Calculated properties

## thermal ALD of HfSi on Si-terminated HfSi(210) (axes b < c < a) from Hf(CH3O)(MeCp)2(CH3), then SiH3CH3, doses: 10 Pa for 2 s then 100 Pa for 10 s, with 5 s purges
a mean-field microkinetic model on optB88-vdW//rev-vdW-DF2 (worse than guessing on published processes) results
remark: this model missed its lab check; the model has no sink for the precursor's carbon, so any that stays limits growth; no growth of HfSi, with solid SiC favoured; that may be false, as this functional puts deposition too far uphill
net growth per cycle (GPC) of Hf at 400 °C: 0.00 atoms/nm²
net growth per cycle (GPC) of Si at 400 °C: 0.00 atoms/nm²